Simulation summary

formula & space group & method & magnetic moment per atom [μB/atom] \\
\hline
C1 Os6 V2 & P-3m1 & DFT (r2SCAN) & 0.00 \\
Rb4Au3Br & Im-3m & DFT (r2SCAN) & 0.00 \\
Ga1 Mo3 Na1 O8 & P63mc & r²SCAN+U & 0.00 \\
Ge2 Ir1 Pt1 Ta1 Ti1 & R3m & hybrid DFT (HSE06) & 0.00 \\
Cs1 Ga1 Si7 Te12 & P1 & DFT (PBEsol) & 0.00 \\
B4 H7 N3 O5 & P21 & HSE06+D3 & 0.00 \\
O5 Si1 Zn3 & P21 & DFT (r2SCAN) & 0.00 \\
Ti9Ge4Si3 & I-42m & DFT (PBEsol) & 0.00 \\
In1 Se4 Zr3 & Pm-3m & DFT (PBEsol) & 0.00 \\
O5 Rb1 Sb1 Si1 & Pna21 & DFT (r2SCAN) & 0.00 \\
Ag3 As6 Ge3 Pb2 & I-43m & DFT (r2SCAN) & 0.00 \\
Ag1 Al1 Ge2 P4 & I-42m & hybrid DFT (HSE06) & 0.00 \\
Al2 Mg1 P4 Si1 & Pmc21 & DFT (r2SCAN) & 0.00 \\
As2 Pd1 Se5 Tl2 & P-1 & r²SCAN+rVV10 & 0.00 \\
Bi2FeAlO6 & Pc & r²SCAN+U & 0.00 \\
C2 Ca1 O6 Sn1 & R-3 & hybrid DFT (HSE06) & 0.00 \\
Cs6 Lu8 O18 & P-1 & DFT (r2SCAN) & 0.00 \\
Li2 Ru1 Si3 & P63/mmc & DFT (r2SCAN) & 0.00 \\
antiperovskite Lu3InN & Pm-3m & DFT (r2SCAN) & 0.00 \\
Bi2 Nb3 O6 & P-62m & DFT (r2SCAN) & 0.00 \\
Cu1 O4 V1 Zn1 & R-3 & r²SCAN+U & 0.00 \\
Tl2Ti2O7 & P43212 & DFT (r2SCAN) & 0.00 \\
chalcocyanite (copper(II) sulfate) & - & r²SCAN+U & 0.00 \\
Ca1 Mg1 O6 Te2 & Pnma & DFT (r2SCAN) & 0.00 \\